Crystal, System, Method, Remark, 0 K thermochemical limit for the reaction [eV]
the gas-phase dissociative ionization e⁻ + As(NH2)(OtBu)2 → As(OtBu)2⁺ + NH2 + 2 e⁻, -, B2GP-PLYP-D3(BJ)//ωB97X-D3(BJ), not checked against measurements, 9.31
dissociative electron attachment to gas-phase Nb(SiH3)F4 forming SiH3⁻ and NbF4, -, CCSD(T)//ωB97X-D3(BJ), not checked against measurements, 0.44
gas-phase dissociative ionization e⁻ + La(OH)(OEt)2 → La(OEt)2 + OH⁺ + 2 e⁻, -, ωB97M-V//ωB97X-D3(BJ), not checked against measurements, 18.20
"dissociative ionization of isolated AsH2(hexamethyldisilazide) by electron impact, forming AsH2 plus a rearranged hexamethyldisilazide cation and 2 electrons", hmds: bis(trimethylsilyl)amido, ωB97M-V//ωB97X-D3(BJ), not checked against measurements, 8.47
gas-phase dissociative ionization e⁻ + Ru(NH2)(hfac)(CO)2 → Ru(hfac)(CO)2 + NH2⁺ + 2 e⁻, hfac: hexafluoroacetylacetonato, r²SCAN-D4//ωB97X-D3(BJ), not checked against measurements, 13.31
gas-phase ion-pair formation e⁻ + SbH(tBu)2 → Sb(tBu)2⁺ + H⁻ + e⁻, -, r²SCAN-D4//ωB97X-D3(BJ), not checked against measurements, 9.08
the gas-phase ion-pair formation e⁻ + CoCp(CO)(NCMe) → CoCp(NCMe)⁻ + CO⁺ + e⁻, NCMe: acetonitrile, B2GP-PLYP-D3(BJ)//ωB97X-D3(BJ), not checked against measurements; the double hybrid and the other functionals disagree; a ground state's spin is unsure; spin-contaminated, 14.98
gas-phase ion-pair formation e⁻ + NbO(OH)(OiPr)2 → Nb(OH)(OiPr)2⁺ + O⁻ + e⁻, -, r²SCAN-D4//ωB97X-D3(BJ), not checked against measurements, 11.97
gas-phase dissociative ionization e⁻ + MnCp(CO)(NCMe) → MnCp(NCMe) + CO⁺ + 2 e⁻, NCMe: acetonitrile, ωB97M-V//ωB97X-D3(BJ), not checked against measurements; a ground state's spin is unsure, 14.37
gas-phase dissociative electron attachment e⁻ + SbCl2(NEt2) → SbCl(NEt2)⁻ + Cl, -, r²SCAN-D4//ωB97X-D3(BJ), not checked against measurements, 2.07
gas-phase dissociative electron attachment e⁻ + PtHMe(cod) → PtMe(cod) + H⁻, "cod: 1,5-cyclooctadiene", B2GP-PLYP-D3(BJ)//ωB97X-D3(BJ), not checked against measurements, 2.95
EI fragmentation channel e⁻ + Sb(t-C4H9)Cl2 → SbCl2⁺ + t-C4H9 + 2 e⁻ in the gas phase, -, r²SCAN-D4//ωB97X-D3(BJ), not checked against measurements, 10.29